Computed values

DFT (r2SCAN) predicts that the (010) face of Ti₄TaMn (C2/m) (thickness t = 4.4 Å) has an average DOS within approximately ±0.2 eV of the Fermi level of 1.383 states/eV per atom.